1T-TiTe2 (space group P-3m1), Bi substituting for Te, 1 in 18 by BEEF-vdW (remark: doubtful: it includes the strain energy of another functional's geometry) => substitution energy E_sub 1.2 eV
HfZrTaSe6, neutral Ta-on-Hf antisite (Ta_Hf) in a sheet, 36-atom host supercell by DFT-PBEsol => density of states within about 0.4 eV of the Fermi energy 0.361 states/eV per atom